A Cl atom (bonded to Ti of the surface) of reacted SiH2Cl2 (split into ClH2Si (on Ti) and Cl (on Ti)) on pristine TiN (100) facet (surface concentration Γ = 0.86 nm⁻²) was studied in r²SCAN ΔSCF on r²SCAN+rVV10 geometries (remark: not checked against measurements; other products may be lower), where its core-level Cl 2p3/2 binding-energy shift (relative to Cl bonded to Si in gaseous SiH2Cl2, after adding the adsorbate-free surface's work function) equals -5.73 eV, its initial-state part of the Cl 2p3/2 shift (relative to Cl bonded to Si in gaseous SiH2Cl2, after adding the adsorbate-free surface's work function) equals -3.01 eV and its final-state (screening) part of the Cl 2p3/2 shift (relative to Cl bonded to Si in gaseous SiH2Cl2, after adding the adsorbate-free surface's work function) equals -2.72 eV.

Within RPA+rSE@PBEsol//r²SCAN+rVV10, HfCl4 adsorbate on dimerized Si0.5Ge0.5(100), 2×1 reconstruction, every dimer atom carrying exactly one H (molecularly adsorbed at 0.82 per nm²) (remark: not checked against measurements; one random arrangement of the alloy) is found to have an adsorption energy (negative if bound) of -0.61 eV.

Within RPBE, Cd in place of Al at a Σ5 symmetric tilt grain boundary in FCC Al (boundary plane (210), tilt axis [001]) (1 Cd atom per 0.18 nm² of GB, loaded normal to the GB at 0 K, lateral dimensions fixed, 32-site bicrystal, minimum width 4.0 Å, GB spacing 15 Å, strain relative to the clean bicrystal length, tension positive) is found to have a normal stress (at 0% strain) of -2.5 GPa, a normal stress (at 3% strain) of 0.6 GPa, a normal stress (at 6% strain) of 2.9 GPa, a normal stress (at 9% strain) of 4.6 GPa, a normal stress (at 12% strain) of 5.9 GPa and a normal stress (at 13.5% strain) of 6.1 GPa.

Within HISS, an interstitial oxygen atom in 4H-SiC (spin state with total moment 1 μB for defect charge +1 and 0 μB for defect charge 0, metastable form of the defect at charge 0) (remark: other motions may carry the capture; the carrier changes its orbital on the way; from an extrapolated curve; such barriers missed their lab check, and real ones can be far lower) is found to have a Marcus capture barrier (electron capture at charge +1) of 0.27 eV.

Within r2SCAN, rhodium substituting for silicon in β-Si3N4 in P6_3/m (spin state with total moment 1 μB for defect charge -2 and 0 μB for defect charge -3, metastable form of the defect at charge -2) (remark: one charge is never the lowest (negative U); the spin is unsure; a lower electronic state was found; one vibration describes it poorly; such values missed their lab check) is found to have a Huang Rhys factor (charge -2, from the geometry of charge -3) of 45, an effective phonon energy (charge -2, along the -2/-3 configuration coordinate) of 34 meV, a Huang Rhys factor (charge -3, from the geometry of charge -2) of 27 and an effective phonon energy (charge -3, along the -2/-3 configuration coordinate) of 42 meV.

An interstitial calcium atom in Si (charge +1, spin 1/2, about C3v symmetry, nucleus: Si with 4 Si at 2.35 to 2.36 Å, 4.56 Å from the atom with the most spin, mean of 3 alike) was studied in HSE06 (remark: probably depends on the cell's size; the isotropic part lacks core polarization), where its principal ²⁹Si hyperfine value (smallest in size) equals -33.1 MHz, its principal ²⁹Si hyperfine value (middle in size) equals -33.4 MHz and its principal ²⁹Si hyperfine value (largest in size) equals -33.6 MHz.

Within r2SCAN, an O atom (bonded to 2 In and 2 Zn; 2.94 Å from the defect) at an O vacancy (charge 0; the missing O was bonded to 3 In; nearest metals In at 1.8 Å, In at 1.9 Å, In at 2.7 Å, Zn at 3.0 Å and Zn at 3.3 Å) in amorphous In-Zn oxide (In:Zn = 1:1) (remark: such values missed their lab check; a learned potential made the glass) is found to have a quadrupole coupling C_Q of ¹⁷O of 3.36 MHz and a field-gradient asymmetry η of 0.18.

Within HSE06-D3(BJ)//r²SCAN+rVV10, the reaction HfCl3* → HfCl2* + Cl* (further dissociation; following HfCl4 → HfCl3* + Cl*; the grafted Hf is bonded to three O of the surface) on clean amorphous InGaZnO4 surface (in-plane supercell area of 1.16 nm²) (remark: not checked against measurements; one patch of a glass that a learned potential made) is found to have a reaction energy (to the product, at the best site found) of -0.28 eV.